gaseous GaMe(nBu)⁺, singlet, cation of: butyl(methyl)gallium by ωB97X-D3(BJ) → shortest Ga-C distance (center to ligand) 1.914 Å, longest Ga-C distance (center to ligand) 1.925 Å, C-Ga-C angle 172 degrees
gas-phase dissociative electron attachment e⁻ + HfCpMe → HfMe + Cp⁻ by ωB97M-V//ωB97X-D3(BJ) (remark: not checked against measurements; spin-contaminated) → thermochemical threshold energy at 0 K 2.58 eV
amorphous SiO2 surface with an OH density of 4.1 nm⁻², reaction O-H* + MoO2Cl2 → O-MoO2Cl* + HCl at a full inhibitor layer of dichlorodimethylsilane (bound by SiMe2Cl2 + H* → SiC2H6Cl* + HCl; 2.8 per nm²), cell footprint 1.45 nm² by r2SCAN+rVV10 (remark: one patch of a glass that a learned potential made; the slab has a lower form) → Bader charge of the reacting O atom at the transition state -1.43 e, Bader charge of the reacting H atom at the transition state 0.49 e, Bader charge of the reacting Mo atom at the transition state 2.56 e, Bader charge of the reacting Cl atom at the transition state -0.50 e
free pair of neutral oxygen and tantalum atoms, lowest electronic state identified by scalar-relativistic r2SCAN → energy of the next electron configuration found above the lowest (0.5 Å apart) 0.39 eV, energy of the next electron configuration found above the lowest (0.6 Å apart) 0.70 eV, energy of the next electron configuration found above the lowest (0.7 Å apart) 0.84 eV, energy of the next electron configuration found above the lowest (0.8 Å apart) 0.54 eV, energy of the next electron configuration found above the lowest (0.9 Å apart) 0.81 eV, energy of the next electron configuration found above the lowest (1 Å apart) 0.76 eV
zinc blende Al0.75Sc0.25N with Ca on 6.25% of the cation sites and compensating vacancies on 2.08% of the N sites, stress-free, one quasi-random Al33Sc12Ca3N47 cell by r2SCAN+rVV10 → volume per cation site 23.32 Å³
amorphous In-Zn oxide (In:Zn = 1:3), O atom (of a hydroxyl; neighbours Zn at 1.98 Å (which has 4 O), Zn at 2.05 Å (4 O), Zn at 2.21 Å (4 O); H at 0.969 Å; 0.97 Å from the defect) at interstitial H (charge +1; as a hydroxyl; nearest metals Zn at 2.4 Å, Zn at 2.4 Å, Zn at 2.5 Å, Zn at 2.9 Å and Zn at 2.9 Å), 1 eV broadening, energy scale calibrated to ZnO's measured peak by LAK with a full core hole on r2SCAN geometries (remark: such values missed their lab check; a learned potential made the glass) → onset of the O K-edge absorption (where the cross-section reaches 0.25 Mb) 533.35 eV, centroid of the O K-edge absorption (over 528 to 548 eV) 539.11 eV, peak energy of the O K-edge absorption (1st of 2 peaks) 536.0 eV, peak energy of the O K-edge absorption (2nd of 2 peaks) 539.8 eV
GaN (wurtzite), Y content 16.7% of cation sites, (0001) epitaxial film, biaxial strain of 0%, alloy modelled by one Ga40Y8N48 SQS, spatially uniform P reversal passing through hexagonal BN-like layers by DFT (PBEsol) → spontaneous polarization (half the charge switched along c) 120.5 μC/cm²
clean TiN(100), reaction [C4H9S]* + WCl5 → Cl* + [C4H9S]WCl4 at a full inhibitor layer of butanethiol (bound by BuSH → C4H9S* + ½ H2; 5.6 per nm²), less one molecule per cell,, 1.78 nm² supercell, gas pressure 10 Pa by transition-state theory on optB88-vdW//r2SCAN+rVV10 (remark: not checked against measurements; from a constrained structure, not a true saddle; its electronic state is in doubt; the reference layer relaxed to a lower form; the top may be a constrained point on the way into the layer; with estimated vibrations) → Arrhenius activation energy of the reaction from the adsorbed state (400 °C) 1.08 eV, log10 of the rate constant of the reaction from the adsorbed state in s⁻¹ (400 °C) 4.1
gaseous HfCl(NMe2), name: chloro(dimethylamido)hafnium by binary-encounter-Bethe (BEB) theory on Hartree-Fock orbitals with an ωB97M-V threshold (remark: not checked against measurements; Hartree-Fock's electronic state may differ from DFT's; the spin-orbit correction may lower a closed shell slightly too much) → electron-impact ionization rate coefficient (Maxwellian electrons, kT = 2 eV) 1.5e-15 m³/s, electron-impact ionization rate coefficient (Maxwellian electrons, kT = 3 eV) 7.4e-15 m³/s, electron-impact ionization rate coefficient (Maxwellian electrons, kT = 5 eV) 3.3e-14 m³/s, electron-impact ionization rate coefficient (Maxwellian electrons, kT = 10 eV) 1.3e-13 m³/s
adsorbed copper cluster of 6 atoms on clean MgO(100), most stable structure that is 3D or stands on the surface by r2SCAN+rVV10 → shortest Cu-Cu distance within the cluster 2.32 Å, shortest distance to a surface O atom 2.01 Å, net Bader charge on the cluster -0.39 e, net Hirshfeld spin moment on the cluster 0.0 μB, adhesion energy against the free cluster frozen in this shape (positive if bound) 3.94 eV
prereactive complex in the gas-phase abstraction reaction of ZrCl4 with CH3 forming ZrCl3 and CH3Cl, 2S+1 = 2 by ωB97M-V//ωB97X-D3(BJ) (remark: not checked against measurements) → enthalpy at 298 K relative to the separated reactants -17.2 kJ/mol
extra Sb atom in porous organosilicate dielectric (SiCOH) with 2 CH3 : 3 Si, q = +1, midgap Fermi level, mean over the most stable site in each supercell by r2SCAN meta-GGA (remark: not checked against measurements; the glass is a bond-switching model) → solution energy (against bulk Sb) 2.91 eV, solution energy (against a free Sb atom) 0.37 eV
Ti_Al substitution in the TiN(001)/amorphous Al2O3/TiN(001) sandwich, distance 2.0 Å to the electrode's outermost atomic plane, interface 1, bonds to 4 O, 8.6×10¹³ cm⁻² by LAK (remark: one site in one model; the defect moves or rebonds away from this site; includes a wider rearrangement of the stack; another form of the defect shifts it differently; only its sign was checked against measurements) → shift of the electron barrier (positive if the effective work function rises) 0.60 eV
free pair of neutral rubidium and lanthanum atoms, lowest-energy state found, zero impact parameter, as a function of c.m. collision energy by scalar-relativistic ωB97M-V (remark: not checked against measurements) → distance of closest approach (at 1000 eV) 0.699 Å, distance of closest approach (at 3000 eV) 0.4953 Å
InGaZnO4 (amorphous, quench rate = 270 K/ps), O atom (bonded to 1 In, 1 Ga and 2 Zn; 3.09 Å from the defect) at interstitial H (charge -1; as H on metal; nearest metals Ga at 1.6 Å, Zn at 2.3 Å, Zn at 2.5 Å, In at 3.1 Å and Ga at 3.1 Å) by LAK on r2SCAN geometries (remark: such values missed their lab check; a learned potential made the glass; usually not the lowest form at this charge) → quadrupole coupling C_Q of ¹⁷O 2.61 MHz
gas-phase dissociative electron attachment e⁻ + MgMeCl → MgCl + CH3⁻ by r2SCAN-D4//ωB97X-D3(BJ) (remark: not checked against measurements) → thermochemical threshold energy at 0 K 2.59 eV
CpAl(N(CH3)2)2 on Al/Sc-terminated Al3Sc(111) by rev-vdW-DF2 (remark: this method missed its lab check) → formation energy (against Al(N(CH3)2)2Cp(g)) -2.16 eV, formation energy (against Al(s), CH4(g), NH3(g) and H2(g)) 7.07 eV
a-In–Ga–Zn–O with cation ratio In:Ga:Zn = 1:2:1, Ga atom (neighbours O at 1.84, 1.91, 1.91 and 1.92 Å; nearest metal In at 3.06 Å; 4.52 Å from the defect) at an O vacancy (charge +1; the missing O was bonded to 1 In, 1 Ga and 1 Zn; nearest metals In at 1.9 Å, Zn at 2.0 Å, Ga at 2.7 Å, Zn at 3.4 Å and Ga at 3.5 Å) by LAK on r2SCAN geometries (remark: a learned potential made the glass; it may ionize in a larger cell; this form is never the stable one in HSE06) → net s spin on the atom (in its PAW sphere) 0.003 electrons, net p spin on the atom (in its PAW sphere) 0.001 electrons, net d spin on the atom (in its PAW sphere) 0.001 electrons
gaseous InBr3(OMe2), name: tribromo(dimethyl ether)indium by ωB97M-V without VV10//ωB97X-D3(BJ) (remark: not checked against measurements) → mean static electronic polarizability 19.6 Å³
a-BN (sp²), one H2 molecule, most stable site in a single supercell, center 2.99 Å from the nearest unperturbed host atom, shortest guest–host distance d(H–B) = 2.95 Å by rev-vdW-DF2 on r2SCAN+rVV10 geometries (remark: not checked against measurements; the glass is a bond-switching model; for the intact gas, which may also react with the glass) → solution energy (from the free gas, negative if bound) -0.21 eV
first transition state for Si-Ge bond cleavage by F⁻ in the SiGe cluster model SiH2(GeH3)-GeH3 in water, 3 further explicit waters, etchant at 1 mol/L, associative path; at this point: Si-F forms by B3LYP-D4/C-PCM → Si-Ge distance (bond to the leaving group) 2.458 Å, magnitude of the imaginary frequency 95 cm-1, Si-F distance (forming bond) 2.135 Å, angle between the forming bond and the bond to the leaving group 178 degrees
the gas-phase abstraction Zn(C2H5)2 + H → Zn(C2H4)(C2H5) + H2 by transition-state theory with Eckart tunneling on r2SCAN-D4//ωB97X-D3(BJ) → log10 of the rate constant in cm³ molecule⁻¹ s⁻¹ (100 °C, high-pressure limit) -10.2, log10 of the rate constant in cm³ molecule⁻¹ s⁻¹ (200 °C, high-pressure limit) -10.2, log10 of the rate constant in cm³ molecule⁻¹ s⁻¹ (300 °C, high-pressure limit) -10.2, log10 of the rate constant in cm³ molecule⁻¹ s⁻¹ (400 °C, high-pressure limit) -10.1
CH3CH2CH2* dissociation to CH3CH2CH* + H* at the (110) surface of molybdenum by RPBE//rev-vdW-DF2 → activation barrier from the adsorbed reactant 0.66 eV
CH3CH(CH2)NC(CH3)NCH(CH3)CH3 adsorbed on Al-terminated theta-CuAl2(001) by optB88-vdW//rev-vdW-DF2 (remark: the same calculation in rev-vdW-DF2 missed its lab check) → formation energy (against CH4(g), NH3(g) and H2(g)) 4.79 eV
amorphous Si3N4 with 4.3 NH2 and 4.3 NH per nm², reaction [CH3O3S]* + HfCl4 → Cl* + [CH3O3S]HfCl3 at a full inhibitor layer of methanesulfonic acid (bound by MeSO3H + NH2* → CH3SO3* + NH3; 3.4 per nm²), less one molecule per cell,, 1.16 nm² cell, gas at 10 Pa by transition-state theory on optB88-vdW//r2SCAN+rVV10 (remark: not checked against measurements; its edge-sharing tetrahedra may be unusually reactive; one patch of a glass that a learned potential made; the slab has a lower form; with estimated vibrations) → log10 of the rate constant of the reaction from the adsorbed state in s⁻¹ (250 °C) -7.3
2H-WS2, cadmium on the tungsten site, under the most favourable growth conditions for the dopant, Δμ_Cd = -1.57 eV and Δμ_W = -2.74 eV relative to the elemental phases by r2SCAN+rVV10 with HSE06 band edges (remark: the defect may not keep this charge in a larger cell; an unsure finite-size correction; not checked against measurements) → formation energy with Fermi level at valence band top (charge -4) 9.95 eV
wurtzite AlN, oxygen on the nitrogen site adjacent to a vacant aluminum site, charge +1, spin 3/2, about Cs symmetry, nucleus: Al with 4 N at 1.88 to 1.90 Å, 1.9 Å from the atom with the most spin, mean of 2 alike by HSE06 hybrid DFT (remark: a state with opposed spins is lower; the ground state is unsure) → quadrupole coupling eQVzz/h of ²⁷Al 4.56 MHz, field-gradient asymmetry η 0.16, net spin on the atom (in its Voronoi cell) 0.002 electrons, net s spin on the atom (in its PAW sphere) -0.003 electrons, net p spin on the atom (in its PAW sphere) -0.005 electrons, net d spin on the atom (in its PAW sphere) 0.004 electrons
free pair of neutral cobalt and tin atoms, positive sign corresponds to δ+ on Sn, lowest electronic state obtained by scalar-relativistic r2SCAN → dipole moment (0.3 Å apart) 1.79 D, dipole moment (0.35 Å apart) 0.84 D, dipole moment (0.4 Å apart) 1.77 D, dipole moment (0.45 Å apart) 2.11 D, dipole moment (0.5 Å apart) -1.05 D, dipole moment (0.6 Å apart) 0.29 D
monoclinic HfZrO4 in Pc, monoclinic, nitrogen interstitial, chemically ordered alloy, most stable configuration at every charge state by DD-r2SCAN (remark: not checked against measurements) → relaxation volume (charge 0) 7.1 Å³
tetragonal YRu2Si2 in I4/mmm, tetragonal, r2SCAN-relaxed structure by r2SCAN + Boltzmann transport with a constant mean free path (remark: this method missed its lab check) → apparent carrier density from the size of the mean Hall coefficient at 295 K 3.63 ×10²² cm⁻³, Hall mobility at 295 K per nm of mean free path 1.28 cm²/(V s)
clean strained Si(001)-(2×1), ε∥ = +1.5%, reaction AsH3(g) → AsH2* + H* (dissociative adsorption) at the two atoms of one dimer (bare Si and bare Si), cell cross-section 2.44 nm² parallel to the surface by transition-state theory on rev-vdW-DF2//r2SCAN+rVV10 (remark: r2SCAN+rVV10 missed its lab check on barriers) → log10 of the rate of crossing the barrier in s⁻¹ (from the gas at 1 Torr, per free site, 400 °C) 4.5, log10 of the rate of crossing the barrier in s⁻¹ (from the gas at 1 Torr, per free site, 600 °C) 4.1, log10 of the rate of crossing the barrier in s⁻¹ (from the gas at 1 Torr, per free site, 800 °C) 3.9, log10 of the rate of crossing the barrier in s⁻¹ (from the gas at 1 Torr, per free site, 1000 °C) 3.7, log10 of the rate constant of crossing the barrier in s⁻¹ (from the adsorbed state, 400 °C) 9.2, log10 of the rate constant of crossing the barrier in s⁻¹ (from the adsorbed state, 600 °C) 10.0
orthorhombic Si2N2O in Cmc2_1, orthorhombic, diffusion of interstitial fluorine, path: the lowest for long-range travel along one line, charge -1 by r2SCAN meta-GGA (remark: not checked against measurements) → migration barrier 0.98 eV, migration volume (positive if pressure raises the barrier) 2.1 Å³, slope of the migration barrier with tensile biaxial strain in the (001) plane -47 meV/%, slope of the migration barrier with tensile strain under uniaxial stress along [100] -71 meV/%